| Crystal | Symmetry | Theory | E_coh (DMC) [eV atom⁻¹] |
|---|---|---|---|
| spinel zinc gallate | Fd-3m, no. 227 | diffusion Monte Carlo on cohesion (with LDA's fixed nodes) | 4.78 |